PBE0-D3(BJ)//ωB97X-D3(BJ) predicts that the gas-phase dissociative electron attachment e⁻ + GaOBr → GaBr + O⁻ (remark: not checked against measurements) has a thermodynamic threshold (T = 0 K) of 1.61 eV.
r2SCAN+rVV10 gives a substrate-free ultrathin HfO₂ film (polar orthorhombic Pmn21 parent phase, (101) orientation, 5 cation layers) (indexed using lattice constants 3.4 × 5.1 × 3.8 Å, uncoated, each face named for its polarity prior to relaxation) (remark: not checked against measurements; the film left that phase as it relaxed, and what it became depends on the search) an average metal–oxygen bond distance for O bonded to 2 cations at the negatively poled surface of 2.01 Å, a ⟨q_Bader⟩ of O bound to 2 cations at the P− face of -1.27 e, an average metal–oxygen bond distance for O bonded to 3 cations at the negatively poled surface of 2.08 Å and a ⟨q_Bader⟩ of O bound to 3 cations at the P− face of -1.31 e.
optB88-vdW//rev-vdW-DF2 gives *Al(C₂H₅)₂ → *Al(C₂H₅) + *C₂H₅ on the Al-terminated (110) facet of Al₃Ta (remark: the same calculation in rev-vdW-DF2 missed its lab check; no saddle was found on the path; the top lies below the separated reactants or products) an energy barrier of the proposed pathway from the adsorbed reactant of 0.09 eV.
r²SCAN predicts that Mo-substituted SnO₂ (P42/mnm, Sn-site dopant fraction x = 4.17%, N_Mo = 1.1×10²¹ cm⁻³) (neutral dopants in a periodic supercell, undoped r2SCAN lattice parameters, without SOC) (remark: not checked against measurements; one dopant per cell can't show mixed charge states; dopant states pin the Fermi level, so the carrier count is an estimate) has a ratio of free-electron concentration to dopant concentration of 0.07.
ωB97M-V/SMD//B3LYP-D4 predicts that the aqueous oxidation of the Si-Si bond of Si(SiH3)2(OH)-SiH3 (a cluster model of silicon) by H2O2 with H3O⁺ (+3 explicit H2O, [preassociated etchant] = 1 M, one-step oxidation) (remark: this method missed its lab check) has an overall free-energy barrier ΔG‡ (25 °C, largest climb from the reactants or any earlier minimum) of 118.5 kJ mol⁻¹ and a decadic logarithm of the Eyring–Polanyi rate per bond in s⁻¹ at 25 °C with the pre-formed etchant complex at 1 mol dm⁻³ of -8.0.
r2SCAN + spin-orbit coupling + Boltzmann transport predicts that hexagonal Re₃N (space group P6̄m2) (remark: the same calculation in r2SCAN missed its lab check) has an EMFP at 295 K, ∥ a (ρλ product / phonon-limited resistivity) of 5.91 nm, a λc at 295 K, electron mean free path from (ρλ)_c/ρph,c of 5.39 nm, a current-weighted electron MFP along a at 295 K of 6.54 nm and a current-weighted electron mean free path along the c axis at 295 K of 5.69 nm.
rev-vdW-DF2 gives an antiparallel bilayer of PtS2 midway between AbC AcB and AbC BaC stacking (at +4% biaxial strain, sites lettered from the bottom, anions in capitals) (remark: not checked against measurements; sensitive to the choice of valence shells) a total energy relative to the AbC AcB stacking of 29.14 meV per unit cell and an interlayer spacing d (between the facing atomic planes) of 2.824 Å.
r2SCAN + spin-orbit coupling gives hexagonal LiIr (space group P6̄m2) (remark: not checked against measurements) a λ of 0.373, a λtr (∥ a) of 0.561, a transport EPC constant λtr (c axis) of 0.455 and a logarithmically averaged phonon energy ħω_log of 13.9 meV.
r²SCAN predicts that an O atom (bonded to 1 In, 1 Ga and 1 Zn; to 2 In, 1 Ga and 1 Zn without the defect; 2.59 Å from the defect) at interstitial H (charge -1; as a hydroxyl; nearest metals Zn at 2.4 Å, Ga at 2.4 Å, Zn at 2.5 Å, In at 2.7 Å and In at 2.8 Å) in InGaZnO₄ (amorphous) (remark: such values missed their lab check; a learned potential made the glass; metals trap two of the electrons, and in HSE06 such forms are almost never as stable as charge +1) has a ¹⁷O C_Q of 4.91 MHz and an asymmetry parameter of the nuclear quadrupole interaction of 0.59.
ωB97M-V//r2SCAN+rVV10 gives TaCl₅ on the 2×1 Si(100) surface, each dimer half OH- and half H-terminated, with the OH ends all on one side of the row (non-dissociative adsorption, θ = 0.85 nm⁻²) (remark: not checked against measurements) an Ead (negative values indicate attraction to the surface) of -1.63 eV.
optB88-vdW on rev-vdW-DF2 geometries predicts that an ordered monolayer of the amine C18H39N (R-NH2 → RNH2*, R = octadecyl) on clean Cu(111) (2-molecule cell, 5.21 molecules/nm²) (remark: not checked against measurements; noisy by about 0.05 eV) has a bare-surface work function Φ0 of 5.11 eV.
r²SCAN predicts that Ge-substituted Pca2₁ ZrO₂, 6.25% of cation sites ((001) layer under equibiaxial strain of -2%, one Zr₃₀Ge₂O₆₄ special quasi-random cell, domain-wall-free switching with interchange of spacer and polar sublayers) (remark: the same calculation in r2SCAN+rVV10 missed its lab check; real films switch at far lower fields) has an intrinsic Ec from the steepest slope of the path (forward) of 6.5 MV/cm and a backward intrinsic coercive field (maximum-slope estimate from the switching path) of 6.5 MV/cm.
r²SCAN gives H interstitial near the m-HfO₂(001)/a-SiO₂ interface (distance to interface 2 = 3.2 Å, in a-SiO₂, CN(O) = 1 at q = +1, CN(Si) = 1 at q = -1) (remark: one site in one model; its depth differs with its charge; the same calculation in HSE06 missed its lab check) a (+1/-1) charge transition level above the VBM of monoclinic HfO₂ of 3.83 eV.
ωB97M-V//ωB97X-D3(BJ) predicts that the gas-phase ion-pair formation e⁻ + Si(nPr)Cl3 → Si(nPr)Cl2⁺ + Cl⁻ + e⁻ (remark: not checked against measurements) has a thermodynamic threshold (T = 0 K) of 8.17 eV.
harmonic transition-state theory on rev-vdW-DF2 predicts that the reaction Al(CH3CH(CH2)CH3)3Cl* + Ti(N(CH3)2)2Cl* → Ti(CH3CH(CH2)CH3)(N(CH3)2)2Cl* + Al(CH3CH(CH2)CH3)2Cl* on Al-terminated Al3Ti(110) (remark: this method missed its lab check on barriers; only an estimate, as no saddle converged) has a log10 of the forward reaction rate per site in s⁻¹ at unit coverages and 200 °C of -6.0, a log10 of the forward reaction rate per site in s⁻¹ at unit coverages and 300 °C of -3.1, a log10 of the forward reaction rate per site in s⁻¹ at unit coverages and 400 °C of -1.0 and a log10 of the reverse rate coefficient in s⁻¹ per surface site at 300 °C, for unit coverages of the reacting species of -0.2.
r2SCAN+rVV10//rev-vdW-DF2 gives a layer of CN adsorbed on the silicon-terminated (210) face of HfSi (indexed with b < c < a) (1.07 nm² surface supercell) (remark: not checked against measurements; the surface itself rearranges; at best metastable in rev-vdW-DF2) an adlayer formation energy per adsorbate at 9.4 nm⁻², from CH₄(g), NH₃(g) and H₂(g) of 2.93 eV.
ωB97X-D3(BJ) gives gaseous MoCl4Br⁺ (singlet, cation of: bromotetrachloromolybdenum) a distance from central Mo to ligand Cl of 2.212 Å, a r(Mo-Br) of 2.268 Å, a smallest angle subtended at molybdenum by its bromine and chlorine neighbours of 104 °, a largest angle subtended at Mo by Br and Cl of 107 °, a smallest chlorine–molybdenum–chlorine angle of 86 ° and a widest angle at molybdenum between two Mo–Cl bonds of 153 °.
PBEsol + defect scattering theory predicts that off-center N on Si's site in tetragonal MoSi₂ (space group I4/mmm) (remark: not checked against measurements; only the initial slope, as a whole at.% may add far less; may not be converged with the cell's size) has a direction-averaged residual resistivity per atomic percent in the dilute limit of 19.6 μΩ cm per at.%.
r2SCAN+rVV10//rev-vdW-DF2 gives the elementary step *SiClOC(CH₃)(CHC(CH₃)(O)) → *acac + *SiCl over IrSi(011) (Si-terminated, cell with b < a < c) (acac: acetylacetonate) (remark: not checked against measurements) a ΔE_rxn (species adsorbed separately) of 0.80 eV.
HSE06 on r2SCAN geometries gives an O atom (neighbours Ga at 1.86 Å (which has 4 O), In at 2.09 Å (6 O), In at 2.15 Å (6 O); 3.41 Å from the defect) at an O vacancy (charge +2; the missing O was bonded to 3 In and 1 Ga; nearest metals In at 2.4 Å, In at 2.4 Å, In at 2.7 Å, Ga at 3.0 Å and Ga at 3.5 Å) in amorphous In-Ga oxide (In:Ga = 3:1) (remark: such values missed their lab check; a learned potential made the glass; includes a lasting rearrangement of the glass) a ¹⁷O C_Q of 3.77 MHz and an asymmetry parameter of the nuclear quadrupole interaction of 0.60.
rev-vdW-DF2//r2SCAN+rVV10 gives the etch step (*Ge)(*GeH)2GeH + HBr(g) → (*Ge)(*GeH)2GeBr + H2(g) (HBr replacing H) on H-terminated Ge(110) (one H per surface Ge atom) (1.36 nm² supercell) (remark: not checked against measurements) a pre-reaction adsorption energy (negative = favorable) of -0.17 eV, a ΣE(isolated products) − ΣE(isolated reactants) of -0.95 eV and a final-state energy relative to the separated reactants (products still adsorbed) of -0.35 eV.
HSE predicts that tungsten replacing lead in rhombohedral Pb₂ZrTiO₆ (space group R3m) (Wyckoff 3a site, 9-fold coordinated by O, mean neighbour distance 2.77 Å) (remark: a further charge may be stable) has a maximum stable charge state, q_max of 4 e and a lowest stable net charge of -4 e.
transition-state theory on ωB97M-V//r2SCAN+rVV10 with a CCSD(T) cluster correction gives the reaction H* + H* → H2(g) (recombinative desorption) at the two atoms of one dimer (Si-H and Si-H) on H-covered 2×1 Si₀.₇₅Ge₀.₂₅(001) surface (surface cell area 2.41 nm²) (remark: r2SCAN+rVV10 missed its lab check on barriers; one random arrangement of the alloy) a log10 of k in 1/s for the activated step at a temperature of 400 °C of -8.0, a log10 of k in 1/s for the activated step at a temperature of 600 °C of -3.1, a log10 of k in 1/s for the activated step at a temperature of 800 °C of 0.0 and a log10 of k in 1/s for the activated step at a temperature of 1000 °C of 2.2.
DFT-LDA predicts that GaN, layered hexagonal, buckling suppressed by constraint, cation-site dopants Ca (25%) and Hf (25%) (fully relaxed, single Ga₂₄Ca₁₂Hf₁₂N₄₈ SQS) (remark: the same calculation in HSE06 missed its lab check) has a theoretical electronic band gap (counting any defect levels) of 1.27 eV.